First-principles data

Task: estimate the hybrid DFT (HSE06) result for MgAu2SiS4 [I-42m].
Answer: calculated direct band gap 1.656 eV and direction-averaged hole mass m_h (harmonic mean) 0.500 m_0

Task: estimate the DFT-PBEsol result for Mg2TiS4 [P-3m1] (remark: without LO-TO splitting).
Answer: highest optical phonon frequency at Γ 447 cm^-1

Task: estimate the mBEEF result for UReB3 [P63/mmc] (+3.6% biaxial (0001) strain at constant perpendicular cell length).
Answer: calculated band gap 0.0 eV

Task: estimate the hybrid DFT (HSE06) result for Fe3Au5 [P2/m] (fixed Fe3Ir5 cell).
Answer: D(E) averaged from about 0.4 eV below to about 0.4 eV above E_F 0.405 states/eV per atom and max. atomic spin moment m_s 3.213 μB